Simulation summary

At the hybrid DFT (HSE06) level, the S_C-O_C complex in cubic diamond (carbon) (charge +1, spin 1/2, about Cs symmetry, nucleus: S with 3 C at 1.68 to 1.72 Å, part of the defect, 2.71 Å from the atom with the most spin) (remark: the isotropic part lacks core polarization) shows a smallest-magnitude principal value of the ³³S hyperfine tensor of 23.0 MHz, an intermediate-magnitude principal value of the ³³S hyperfine tensor of 25.0 MHz and a ³³S principal hyperfine coupling constant of largest magnitude of 30.4 MHz.
At the RPBE on r2SCAN+rVV10 geometries level, a shorted capacitor of polar (Pca21) HfO2 (111) between Ru(0001) electrodes (6 cation planes thick, hcp Ru strained to fit the film, abrupt single-domain model, polarization counted from cubic fluorite, with 1/2 O added for each outermost cation at its top interface, polarized toward the top interface) (remark: the same calculation in HSE06 missed its lab check) shows an electron Schottky barrier height with polarization pointing away from the interface of 2.06 eV, an n-type Schottky barrier with polarisation pointing towards the interface of 2.58 eV, a hole Schottky barrier height with polarization pointing away from the interface of 2.54 eV and a p-type SBH (polarization into the interface) of 2.02 eV.